Simulation summary

formula & space group & system & theory & direction-averaged surface stress (tensile positive) [N/m] \\
\hline
ordered Sr2Mg0.5Zn0.5(100) surface & P4/mmm & terminated by half a layer of Sr2Mg over Sr2Zn & r2SCAN & 0.0 \\
NiAg2O2(110) surface & C2/m & terminated by O over Ag & r2SCAN & 0.1 \\
Heusler Ni2MnSn & Fm-3m & (100) surface, ending in half a plane of Ni over MnSn & r2SCAN & 0.0 \\
Zn2Ho(001) surface & Imma & terminated by 2 Zn over Ho & r2SCAN & 0.2 \\
RhCr3(111) surface & Pm-3n & terminated by half a layer of Cr over Rh & r2SCAN & 0.6 \\
Co8Ge(100) surface & I4/mmm & terminated by half a layer of Co2Ge over Co & r2SCAN & 2.6 \\
AlNi2Nd2(101) surface & Immm & terminated by half a layer of Al over Nd & r2SCAN & 1.2 \\
Nb4CrS8(10-10) surface & P63/mmc & terminated by half a layer of Nb over 2 S, 2 S, CrNb2, 2 S, 2 S, 2 Nb and 2 S & r2SCAN & 0.7 \\